- Zr4Ta3 (P6/mmm): r2SCAN 450 nm reflectance 58 %, 550 nm reflectance 59 %, 633 nm reflectance 61 %, 650 nm reflectance 60 %
- Pt6Zn2B (Fm-3m): r2SCAN 450 nm reflectance 62 %, 550 nm reflectance 67 %, 633 nm reflectance 71 %, 650 nm reflectance 70 %
- BaAu2As2 (C2/m): r2SCAN 450 nm reflectance 41 %, 550 nm reflectance 39 %, 633 nm reflectance 36 %, 650 nm reflectance 36 %
- Y3ZrBi5 (P63/mcm): r2SCAN+rVV10 450 nm reflectance 53 %, 550 nm reflectance 59 %, 633 nm reflectance 55 %, 650 nm reflectance 54 %